Calculated properties

## tetragonal Ca2RhIr3Ga4 in P-4m2, no. 115
DFT-r2SCAN results
number of electrons in occupied 4p states per Ga atom: 2.2
occupied Ga 4p band centre relative to EF: -3.35 eV

## trigonal AgAuF in P3m1, no. 156
DFT-r2SCAN results
number of electrons in occupied 4d states per Ag atom: 9.8
occupied Ag 4d band centre relative to EF: -3.49 eV
number of electrons in occupied 5d states per Au atom: 9.8
occupied Au 5d band centre relative to EF: -3.32 eV
number of electrons in occupied 2p states per F atom: 5.7
occupied F 2p band centre relative to EF: -4.24 eV

## Au2PdSn in P4/mmm
DFT-r2SCAN results
number of electrons in occupied 5d states per Au atom: 9.7
occupied Au 5d band centre relative to EF: -4.78 eV
number of electrons in occupied 4d states per Pd atom: 9.4
occupied Pd 4d band centre relative to EF: -2.83 eV
number of electrons in occupied 5s states per Sn atom: 1.5
occupied Sn 5s band centre relative to EF: -7.80 eV

## tetragonal Hf2ZnIn in P4/mmm, no. 123
DFT-r2SCAN results
number of electrons in occupied 5d states per Hf atom: 3.3
occupied Hf 5d band centre relative to EF: -1.79 eV
number of electrons in occupied 3d states per Zn atom: 9.9
occupied Zn 3d band centre relative to EF: -7.27 eV
number of electrons in occupied 5s states per In atom: 1.0
occupied In 5s band centre relative to EF: -6.34 eV

## monoclinic CuAg8In2 in C2/m, no. 12
DFT-r2SCAN results
number of electrons in occupied 3d states per Cu atom: 9.8
occupied Cu 3d band centre relative to EF: -2.32 eV
number of electrons in occupied 4d states per Ag atom: 9.8
occupied Ag 4d band centre relative to EF: -5.01 eV
number of electrons in occupied 5s states per In atom: 1.4
occupied In 5s band centre relative to EF: -5.83 eV

## tetragonal Ba2Pd4InGe3 in P-4m2, no. 115
DFT-r2SCAN results
number of electrons in occupied 5p states per In atom: 2.0
occupied In 5p band centre relative to EF: -3.10 eV
number of electrons in occupied 4s states per Ge atom: 1.6
occupied Ge 4s band centre relative to EF: -8.47 eV
number of electrons in occupied 4p states per Ge atom: 3.0
occupied Ge 4p band centre relative to EF: -2.76 eV

## orthorhombic Sc2ZrNi3 in Cmmm, no. 65
DFT-r2SCAN results
number of electrons in occupied 3d states per Sc atom: 1.9
occupied Sc 3d band centre relative to EF: -2.22 eV
number of electrons in occupied 4d states per Zr atom: 3.2
occupied Zr 4d band centre relative to EF: -2.68 eV
number of electrons in occupied 3d states per Ni atom: 8.9
occupied Ni 3d band centre relative to EF: -2.19 eV

## orthorhombic Sc2CoCuGa4 in Amm2, no. 38
DFT-r2SCAN results
number of electrons in occupied 4s states per Ga atom: 1.1
occupied Ga 4s band centre relative to EF: -6.81 eV
number of electrons in occupied 4p states per Ga atom: 2.4
occupied Ga 4p band centre relative to EF: -3.25 eV

## tetragonal CaAg3Au in I4mm, no. 107
DFT-r2SCAN results
number of electrons in occupied 4d states per Ag atom: 9.9
occupied Ag 4d band centre relative to EF: -4.79 eV
number of electrons in occupied 5d states per Au atom: 9.8
occupied Au 5d band centre relative to EF: -4.72 eV

## monoclinic HfZrTiNi3PdAs4 in Pm, no. 6
DFT-r2SCAN results
number of electrons in occupied 3d states per Ni atom: 8.9
occupied Ni 3d band centre relative to EF: -2.22 eV
number of electrons in occupied 4d states per Pd atom: 9.1
occupied Pd 4d band centre relative to EF: -4.20 eV
number of electrons in occupied 4s states per As atom: 1.6
occupied As 4s band centre relative to EF: -12.20 eV

## orthorhombic Sr3Mg3Zn8 in Immm, no. 71
DFT-r2SCAN results
number of electrons in occupied 3d states per Zn atom: 10
occupied Zn 3d band centre relative to EF: -7.35 eV

## C10H10F2N2O4 in P21
r2SCAN+rVV10 results
number of electrons in occupied 2p states per C atom: 2.5
C 2p-band center vs. VBM (occupied states): -5.28 eV
number of electrons in occupied 1s states per H atom: 0.6
H 1s-band center vs. VBM (occupied states): -5.62 eV
number of electrons in occupied 2p states per O atom: 4.6
O 2p-band center vs. VBM (occupied states): -3.22 eV

## ZrFe3Si2 in C2/m
DFT-r2SCAN results
number of electrons in occupied 4d states per Zr atom: 3.2
occupied Zr 4d band centre relative to EF: -2.56 eV
number of electrons in occupied 3d states per Fe atom: 6.8
occupied Fe 3d band centre relative to EF: -2.68 eV
number of electrons in occupied 3p states per Si atom: 3.1
occupied Si 3p band centre relative to EF: -3.89 eV

## tetragonal BaAgInBi2 in I-4m2, no. 119
r2SCAN+rVV10 results
number of electrons in occupied 5p states per In atom: 2.0
number of electrons in occupied 6s states per Bi atom: 1.8
occupied Bi 6s band centre relative to EF: -11.11 eV
number of electrons in occupied 6p states per Bi atom: 4.0
occupied Bi 6p band centre relative to EF: -2.68 eV

## monoclinic Ce6Pa4O19 in Cm, no. 8
DFT-r2SCAN results
number of electrons in occupied 5d states per Ce atom: 1.2
occupied Ce 5d band centre relative to EF: -5.49 eV
number of electrons in occupied 4f states per Ce atom: 1.2
occupied Ce 4f band centre relative to EF: -0.95 eV
number of electrons in occupied 6d states per Pa atom: 1.5
occupied Pa 6d band centre relative to EF: -6.45 eV

## orthorhombic CaFeOSe in Cmc2_1, no. 36
DFT-r2SCAN results
number of electrons in occupied 3d states per Fe atom: 6.3
Fe 3d-band center vs. VBM (occupied states): -2.94 eV
number of electrons in occupied 2p states per O atom: 5.3
O 2p-band center vs. VBM (occupied states): -4.93 eV
number of electrons in occupied 4p states per Se atom: 5.2
Se 4p-band center vs. VBM (occupied states): -3.15 eV